Calculated properties

| crystal | space group | case | theory | remark | result |
|---|---|---|---|---|---|
| diamond cubic Si | Fd-3m | interstitial C paired with substitutional Pt (C_{i}–Pt_{Si}), M_tot = 1 μ_B at q = +1, M_tot = 0 μ_B at q = 0, metastable state at q = +1 | DD-r²SCAN + one-dimensional multiphonon theory with HSE06 coupling | the same atoms are lower as another defect; the spin is unsure; from an extrapolated curve; such values missed their lab check badly, and real capture can be far faster | direct MPE hole capture cross section at room temperature (initial charge 0) 2.8e-14 cm² |
| InGaZnO4 | P2/m | Zn-site vacancy paired with N replacing O (V_{Zn}–N_{O}), ordered-cation cell, O site, neighbours 2 Ga + 2 Zn, d_avg = 1.99 Å, M = 1 μB (q = +2), M = 2 μB (q = +1), metastable at q = +2 | HSE06 + one-dimensional multiphonon theory | the same atoms are lower as another defect; the carrier changes its orbital on the way; from an extrapolated curve; such values missed their lab check badly, and real capture can be far faster | direct MPE hole capture cross section at room temperature (initial charge +1) 1.1e-18 cm²; direct MPE hole capture cross section at 150 K (initial charge +1) 9.6e-20 cm²; direct MPE hole capture cross section at 450 K (initial charge +1) 3.2e-18 cm²; nonradiative hole capture coefficient at room temperature, direct multiphonon emission, for a centre initially in charge state +1 9e-12 cm³/s; thermal activation energy of σ_p near 300 K, hole capture by the defect in charge state +1 0.08 eV |
| ordered Hf0.5Zr0.5O2 | Pc | C replacing O (C_{O}), O site, 1 Hf + 2 Zr neighbours at a mean 2.11 Å, net moment 0 μB at charge 0 and 1 μB at charge -1, metastable form at charge -1 | HSE06 + one-dimensional multiphonon theory | one charge is never the lowest (negative U); a lower electronic state was found; one vibration describes it poorly; from an extrapolated curve; other routes probably dominate; such values missed their lab check badly, and real capture can be far faster | σ_n (direct multiphonon, 300 K, q = 0) 8.8e-18 cm²; σ_n (direct multiphonon, 150 K, q = 0) 6.2e-18 cm²; σ_n (direct multiphonon, 450 K, q = 0) 1.2e-17 cm²; electron trapping coefficient at room temperature via direct multiphonon emission, trap charge state 0 prior to capture 7.6e-11 cm³/s; thermal activation energy of σ_n near 300 K, electron capture at q = 0 0.02 eV |
| hafnon (HfSiO4) | - | Sn replacing Hf (Sn_{Hf}), total spin moment of 1 μB in the -1 charge state and 0 μB in the -2 charge state | r²SCAN + one-dimensional multiphonon theory with HSE06 coupling | one charge is never the lowest (negative U); the repulsion is overstated; such values missed their lab check badly, and real capture can be far faster | σ_n (direct multiphonon, 300 K, q = -1) 3.6e-20 cm² |